Calculated properties

formula  theory  remark  result
amorphous La94Zr6 oxide  r2SCAN+rVV10  a learned potential made the glass  density 6.102 g/cm³; Young's modulus 78.1 GPa; mean coordination of the cations 6.22; mean bond length 2.427 Å; formation energy -3.66 eV/atom
amorphous Ga95Mg5 oxide  r2SCAN+rVV10  a learned potential made the glass  density 5.139 g/cm³; Young's modulus 114 GPa; mean coordination of the cations 4.60; mean bond length 1.902 Å; formation energy -2.04 eV/atom
Hf0.84Mg0.16O1.84 glass  r2SCAN+rVV10  a learned potential made the glass  density 8.858 g/cm³; Young's modulus 147 GPa; mean coordination of the cations 6.16; mean bond length 2.093 Å; formation energy -3.63 eV/atom
amorphous Ta44Al36Hf13Si7 oxide  r2SCAN+rVV10  a learned potential made the glass  density 6.115 g/cm³; Young's modulus 101 GPa; mean coordination of the cations 5.05; mean bond length 1.907 Å; formation energy -3.14 eV/atom
Hf0.86La0.14O1.93 glass  r2SCAN+rVV10  a learned potential made the glass  density 8.985 g/cm³; Young's modulus 141 GPa; mean coordination of the cations 6.53; mean bond length 2.167 Å; formation energy -3.76 eV/atom
Ga0.55In0.4Ge0.05O1.525 glass  r2SCAN+rVV10  a learned potential made the glass  density 5.921 g/cm³; Young's modulus 110 GPa; mean coordination of the cations 5.03; mean bond length 2.008 Å; formation energy -1.90 eV/atom
La0.51Si0.49O1.745 glass  a learned potential  -  density 4.608 g/cm³; number density 67.69 atoms/nm³; mean coordination of the cations 5.71
Ge14Te86 glass  r2SCAN+rVV10  a learned potential made the glass  density 5.532 g/cm³; Young's modulus 19.1 GPa; mean coordination 2.46; formation energy 0.0929 eV/atom
Zn0.43Si0.3In0.19Al0.08O1.435 glass  r2SCAN+rVV10  a learned potential made the glass  density 4.496 g/cm³; Young's modulus 81.1 GPa; mean coordination of the cations 4.37; mean bond length 1.911 Å; formation energy -2.25 eV/atom
non-crystalline Al5B18Fe53Ni24  r2SCAN meta-GGA  a learned potential made the glass  density 7.389 g/cm³; mean coordination 12.2; mean bond length 2.463 Å; formation energy -0.0349 eV/atom
Sn0.42In0.27Si0.25Ga0.06O1.835 glass  r2SCAN+rVV10  a learned potential made the glass  density 5.572 g/cm³; Young's modulus 103 GPa; mean coordination of the cations 5.26; mean bond length 2.001 Å; formation energy -2.06 eV/atom
La0.8Zr0.2OxNy glass (N/(N+O) = 0.14)  r2SCAN+rVV10  a learned potential made the glass  density 6.026 g/cm³; Young's modulus 80.9 GPa; mean coordination of the cations 6.07; mean bond length 2.399 Å; formation energy -3.34 eV/atom